Simulation summary

According to HSE06, O(i)–O(i) in IGZO in P2/m (ordered cation sublattice, most stable configuration taken separately for each charge state) (remark: not checked against measurements) has a change in formation energy at a hydrostatic volume change of -1.5% (charge -2, Fermi level at the valence band top) of 252 meV, a change in formation energy at a hydrostatic volume change of +1.5% (charge -2, Fermi level at the valence band top) of -254 meV, a change in formation energy at -2% biaxial strain in the (001) plane (charge -2, Fermi level at the valence band top) of 606 meV, a change in formation energy at +2% biaxial strain in the (001) plane (charge -2, Fermi level at the valence band top) of -638 meV, a change in formation energy at -1% strain under uniaxial stress along [100] (charge -2, Fermi level at the valence band top) of 101 meV and a change in formation energy at +1% strain under uniaxial stress along [100] (charge -2, Fermi level at the valence band top) of -101 meV.
According to r2SCAN, a free-standing [100] nanowire (d = 1.68 nm) of copper in Fm-3m (69 atoms per unit cell, T = 300 K, transport along the wire axis) (remark: not checked against measurements; the k-mesh may miscount a channel) has a ballistic conductance (Fermi level shifted by -0.2 eV) of 27.1 G₀, a ballistic conductance (Fermi level shifted by -0.1 eV) of 26.4 G₀, a ballistic conductance (Fermi level shifted by +0.1 eV) of 27.3 G₀ and a ballistic conductance (Fermi level shifted by +0.2 eV) of 28.8 G₀.
At the r2SCAN ΔSCF on r2SCAN+rVV10 geometries level, a C atom (bonded to 2 H and 2 C; one of 2 alike) of intact adsorbed BuNH2 on bare TiN(100) (coverage 0.86 per nm²) (remark: its lab check passed, but had no case like this; the hole is probably overscreened in this small cell) shows a core-level C 1s binding energy (from the Fermi level, calibrated to one measured line) of 286.55 eV.
According to PBE0-D3(BJ), gaseous TaCp(CO)4 has a dipole moment of 4.55 D, a HOMO energy of -6.04 eV, a calculated HOMO-LUMO gap of 4.44 eV, a zero-point energy of 309.6 kJ/mol and a standard entropy at 298 K of 502 J/(mol K).
According to PBE0-D3(BJ)//ωB97X-D3(BJ), the Ba⁺ + I⁻ ion-pair channel in gas-phase electron–BaI collisions (remark: not checked against measurements; the neutral has a lower form) has a thermochemical threshold energy at 0 K of 5.56 eV.
According to r2SCAN+rVV10 with PBEsol's Born charges and ε∞, a rutile cell of 8 TiO2 formula units with 2 Ti replaced with Ga and 1 O atom removed (lowest-energy configuration found, (110) film under -2% biaxial strain, space group Cm, ideal rutile axes with a ≤ b, single domain at 0 K and constant strain) (remark: this method missed its lab check; for one orientation of the dopants; undoped rutile TiO2 comes out much too soft) has a lowest principal static permittivity of 34.2, a middle principal static permittivity of 38.3 and a highest principal static permittivity of 123.
According to r2SCAN+rVV10 on r2SCAN geometries, one impact of a neutral 50 eV Ar atom on monolayer of MoS2 (incident along the normal, aimed at a point 0.1 Å from the highest atom, which is S, on a line that passes 0.10 Å from S at the top and 1.73 Å from Mo 1.6 Å below the top, slab at 0 K, at the moment of the greatest force on the projectile) (remark: not checked against measurements; one trajectory, not a mean) has a potential energy (relative to the slab at rest and the projectile far away) of 23.33 eV.
At the CCSD(T)//ωB97X-D3(BJ) level, dissociative electron attachment to gas-phase In(CF3) giving In⁻ + CF3 (remark: not checked against measurements; an atom's spin-orbit lowering may be too small) shows a thermochemical threshold energy at 0 K of 2.17 eV.
According to rev-vdW-DF2//r2SCAN+rVV10, the etch step (*Si)SiH2Cl + H2O(g) → *SiH + SiH2Cl(OH)(g) (H2O breaking the last Si-Si back bond) on Si(111) terminated with one H per outermost Si atom (cell area 1.15 nm²) (remark: not checked against measurements) has an adsorption energy before reaction (negative if bound) of -0.19 eV, a reaction energy (from the separated reactants to the separated products) of -0.59 eV, a reaction energy (from the separated reactants to the adsorbed products, before desorption) of -0.78 eV and a desorption energy of the gaseous product of 0.19 eV.
According to r2SCAN-D4//ωB97X-D3(BJ), gaseous isoprene (name: 2-methyl-1,3-butadiene) has an adiabatic ionization energy of 8.37 eV.
According to CCSD(T)//ωB97X-D3(BJ), the gas-phase dissociative electron attachment e⁻ + GaH3(PH3) → GaH2(PH3) + H⁻ (remark: not checked against measurements) has a thermochemical threshold energy at 0 K of 2.73 eV.
At the r2SCAN ΔSCF on r2SCAN+rVV10 geometries level, an F atom (in BF2; bonded to B; one of 2 alike) of reacted BF3 (split into CH3BF2 (with CH3 from the slab, with no bond to the surface) and F (on Si)) on amorphous SiO2 with a surface Si-CH3 density of 4.1 nm⁻² (adsorbate coverage of 0.69 per nm²) (remark: its lab check passed, but had no case like this; one small patch, and a learned potential made the glass; other products may be lower) shows a core-level F 1s binding energy (from the vacuum level of the adsorbate-free surface, calibrated to one measured line) of 691.90 eV.
At the ωB97M-V//r2SCAN+rVV10 level, SiH2Cl2 adsorbed on bare rutile SnO2(110) (coverage 0.78 per nm², intact) (remark: not checked against measurements; depends on the slab's thickness; at best metastable, as a reacted form is lower in r2SCAN+rVV10) shows an adsorption energy (negative if bound) of -1.25 eV.
At the r2SCAN+rVV10//rev-vdW-DF2 level, the reaction 2 Ni(Me-amd)2(g) + SiH4(g) → Ni2Si(s) + 2 HMe-amd(g) + 2 CH3NCCH2(g) + 2 CH2NH(g) + 2 H2(g) (HMe-amd: N,N'-dimethylacetamidine, Me-amd: N,N'-dimethylacetamidinate) (remark: this method missed its lab check, putting depositions too far uphill) shows an electronic reaction energy of 1.87 eV, a reaction free energy with each gas at 1 bar (200 °C) of -2.11 eV, a reaction free energy with each gas at 1 bar (300 °C) of -2.87 eV and a reaction free energy with each gas at 1 bar (400 °C) of -3.62 eV.
At the r2SCAN with a full core hole level, an O atom (neighbours Ga at 1.86 Å (which has 4 O), Zn at 1.95 Å (4 O), Zn at 2.00 Å (3 O), Zn at 2.24 Å (4 O); 2.69 Å from the defect) at an O vacancy (charge 0; the missing O was bonded to 4 Zn; nearest metals Zn at 1.6 Å, Zn at 1.7 Å, Zn at 1.8 Å, Zn at 1.9 Å and Zn at 2.7 Å) in amorphous phase of In-Ga-Zn-O with 1:3:6 cation stoichiometry (broadened by 1 eV, energy scale aligned to the experimental peak of ZnO) (remark: such values missed their lab check; a learned potential made the glass) shows an onset of the O K-edge absorption (where the cross-section reaches 0.25 Mb) of 532.16 eV, a centroid of the O K-edge absorption (over 528 to 548 eV) of 538.52 eV, a peak energy of the O K-edge absorption (1st of 3 peaks) of 534.8 eV, a peak energy of the O K-edge absorption (2nd of 3 peaks) of 538.1 eV and a peak energy of the O K-edge absorption (3rd of 3 peaks) of 542.7 eV.
According to scalar-relativistic ωB97M-V, an isolated Ga⁰–Tl⁰ atom pair (lowest-energy state found, classical scattering from the repulsive branch, as a function of c.m. collision energy) (remark: not checked against measurements) has a momentum-transfer cross section (at 100 eV) of 4.84 Å², a momentum-transfer cross section (at 300 eV) of 3.16 Å², a momentum-transfer cross section (at 1000 eV) of 1.77 Å² and a momentum-transfer cross section (at 3000 eV) of 0.981 Å².
According to ωB97M-V/SMD//B3LYP-D4, the Si–N scission reaction between F⁻ and a water-solvated silicon nitride cluster (SiF3-NHSiH3) (1 further explicit water, etchant at 1 mol/L, associative path) (remark: this method missed its lab check; with so few waters the separated reactants lie too high, so the etchant seems too reactive) has an electronic energy of the reactant complex relative to the separated reactants of -36.4 kJ/mol, an electronic energy of the first transition state relative to the separated reactants (Si-F forms) of -33.1 kJ/mol, an electronic energy of the first intermediate relative to the separated reactants (adduct) of -124.5 kJ/mol, an electronic energy of the second transition state relative to the separated reactants (Si-O forms and H transfer) of -58.4 kJ/mol, an electronic energy of the second intermediate relative to the separated reactants (adduct) of -152.0 kJ/mol and an electronic energy of the third transition state relative to the separated reactants (Si-N breaks) of -121.8 kJ/mol.
According to one-shot HSE06 on r2SCAN+rVV10 orbitals and geometries, a free-standing (010) slab of monoclinic (P21/c) ZrO2 with 5 cation layers (without adsorbed species) (remark: this method missed its lab check; it may have no barrier to the lower form; only metastable; the k-mesh can miss a band edge) has an ionisation energy (from the bulk band edge, face with the higher vacuum level) of 8.83 eV and an ionisation energy (from the bulk band edge, face with the lower vacuum level) of 8.68 eV.
At the r2SCAN+rVV10 level, the reaction O-H* + SnBr4 → O-SnBr3* + HBr (first ligand exchange) on hydroxylated β-Ga2O3(010), with 5.8 terminal OH and 5.8 bridging OH per nm² (1.37 nm² cell) shows a length of the new Sn-O bond in the product of 1.96 Å.
According to RPBE on r2SCAN geometries, copper diffusion via vacancies in vanadium nitride in P-6m2 (occupying the V lattice site, associated with a missing V atom) (remark: the same calculation in r2SCAN missed its lab check; a structure wasn't relaxed in its final electronic state) has an activation energy of diffusion at a fixed vacancy concentration of 1.94 eV.
According to HSE06, a Br(O) center in alpha-alumina in R-3c (N↑ − N↓ equivalent to 0 μB at q = +5 and 1 μB at q = +4) (remark: it has rearranged away from the named sites; one charge is never the lowest (negative U); an unsure charge correction; such barriers missed their lab check, and real ones can be far lower) has a classical capture barrier from the configuration-coordinate curves (hole capture at charge +4) of 0.13 eV and a Marcus capture barrier (hole capture at charge +4) of 0.11 eV.
According to optB88-vdW//rev-vdW-DF2, BC* → B* + C* on NiSi2(111) (Si-terminated) (remark: not checked against measurements) has a reaction energy (each species adsorbed separately) of 1.48 eV.
According to rev-vdW-DF2, the surface reaction Al(Me-amd)Cl(ads) → AlCl(ads) + Me-amd(ads) on Al3Sc(111) with mixed Al/Sc termination (Me-amd: N,N'-dimethylacetamidinate) has a Al-N distance in the transition state (breaking bond) of 2.57 Å, a magnitude of the transition state's imaginary frequency (rigid slab) of 128 cm-1, a net Bader charge on the adsorbate in the transition state of -1.13 e and a zero-point correction to the forward barrier of 0.01 eV.
According to ωB97M-V/SMD//B3LYP-D4, Zn–O cleavage by H2SO4(aq) in Zn(OH)(H2O)2–OZn(OH)(H2O)2 (In, Ga, Zn or Sn oxide model cluster, e.g. for IGZO or ITO) (3 additional explicit water molecules, 1 M preassociated etchant, incoming ligand binds to the metal first) (remark: this method missed its lab check; the change with temperature is unreliable; the metal has fewer neighbors than in many solids, so may react far more easily than its film; the metal may hold too few waters; ωB97M-V's barriers on metals are below measured ones; forms with a further bridge, which can be much lower, were left out) has a Gibbs energy barrier at 80 °C (largest rise from the reactants or any minimum reached first) of 39.3 kJ/mol, a log10 of the Eyring rate per bond in s⁻¹ (80 °C, 1 mol/L of preassociated etchant) of 7.1, a Gibbs energy barrier at 160 °C (largest rise from the reactants or any minimum reached first) of 40.9 kJ/mol and a log10 of the Eyring rate per bond in s⁻¹ (160 °C, 1 mol/L of preassociated etchant) of 8.0.
At the ωB97X-D3(BJ) level, gaseous ZnMe(CH2SiMe3)⁺ (doublet, cation of: methyl(trimethylsilylmethyl)zinc) shows a zero-point energy of 4.675 eV.
According to transition-state theory on ωB97M-V//PBE0-D3(BJ), the gas-phase reaction ZrF4 + H2S → ZrF3(SH) + HF (remark: not checked against measurements; the saddle lies below the separated products; the barrier from the reactants' complex may be much higher) has a log10 of the rate per molecule in s⁻¹ under 100 Pa of the co-reactant (200 °C) of -3.1, a log10 of the rate per molecule in s⁻¹ under 100 Pa of the co-reactant (300 °C) of -2.0 and a log10 of the rate per molecule in s⁻¹ under 100 Pa of the co-reactant (400 °C) of -1.2.
At the r2SCAN level, L12 MgAg3 (remark: not checked against measurements) shows a Fermi surface area summed over both spins of 35.6 Å⁻², a mean Fermi velocity of 14.1 ×10⁵ m/s and a density of states at the Fermi level of 0.277 states/(eV atom).
At the HISS level, an Au(Hf) center in baddeleyite-type hafnium oxide (N↑ − N↓ equivalent to 1 μB at q = +2 and 0 μB at q = +1) (remark: such values missed their lab check) shows an emission width at 0 K (electron capture at charge +2) of 0.54 eV.
According to r2SCAN, the a-type threading dislocation in gallium nitride in P63mc (Burgers vector 1/3⟨11-20⟩, line along [0001], glide plane (1-100), core structure: 8 ring, dipole array with cores 18 Å apart) (remark: not checked against measurements) has a smallest bond angle (at the core) of 90 degrees, a largest bond angle (at the core) of 129 degrees, a lowest change in an atom's Voronoi volume from the bulk (at the core) of -8.3 % and a highest change in an atom's Voronoi volume from the bulk (at the core) of 15.6 %.
At the r2SCAN ΔSCF level, a W atom (bonded to 1 O at 2.16 Å and 10 W at 2.73 to 3.28 Å; bonded to the added O; 3.1 Å into the electrode from the electrode's outer plane that the polarization points towards) at interstitial O (3.0 Å into the electrode from the electrode's outer plane that the polarization points towards) in a stack of orthorhombic Hf0.5Zr0.5O2 MIM structure (W(001) electrodes, O excess of 6.0 atoms/nm²) (remark: atoms' shifts narrowly missed their lab check; one small model of the interface; the stack has a lower, rebuilt form) shows a core-level W 4f binding-energy shift (relative to the same atom without the defect) of 0.34 eV.
According to HSE06, Hf0.5Zr0.5O2 (Pca2₁) doped with Sn at 6.25% of the cation sublattice (σ = 0, single SQS configuration, Hf15Zr15Sn2O64) (remark: not checked against measurements) has a mean optical permittivity of 4.53.
According to transition-state theory on r2SCAN+rVV10 (no better than guessing on published processes), the initial uptake of SiH2Cl2 with no inhibitor on Si0.5Ge0.5(100)-(2×1), with one Cl on each dimer atom versus amorphous Al2O3 with 7.2 OH per nm² (precursor gas at 10 Pa) (remark: this method missed its lab check on sticking probabilities; first steps on ideal surfaces, not a film's selectivity; one patch of a glass that a learned potential made; the limits are for a further step that takes 1 s or no time; the slab has a lower form; this approach missed its lab check on selectivity; uptake on Al2O3 may be too high; uptake on Cl-terminated SiGe may be too low) has a lower limit of log10 of the uptake rate on Cl-terminated SiGe over that on Al2O3 (400 °C) of -27.0, a lower limit of log10 of the uptake rate on Cl-terminated SiGe over that on Al2O3 (500 °C) of -25.6, a lower limit of log10 of the uptake rate on Cl-terminated SiGe over that on Al2O3 (600 °C) of -24.3, a upper limit of log10 of the uptake rate on Cl-terminated SiGe over that on Al2O3 (400 °C) of -13.1, a upper limit of log10 of the uptake rate on Cl-terminated SiGe over that on Al2O3 (500 °C) of -11.7 and a upper limit of log10 of the uptake rate on Cl-terminated SiGe over that on Al2O3 (600 °C) of -10.6.